{"formula": "underdense amorphous InGaZnO₄ of density 4.75 g/cm³", "case": "In atom (bonded to 5 O; to 6 O without the defect; 2.65 Å from the defect) at an O vacancy holding one H (charge -1; as H on metal; the missing O was bonded to 2 In and 1 Ga; nearest metals Ga at 1.7 Å, In at 2.6 Å, Ga at 3.2 Å, Zn at 3.3 Å and In at 3.5 Å)", "xc": "LAK on r²SCAN geometries", "remark": "such values missed their lab check, which had only other elements; a learned potential made the glass; it may ionize in a larger cell; metals trap two of the electrons, and in HSE06 such forms are almost never as stable as charge +1", "¹¹⁵In C_Q [MHz]": 339}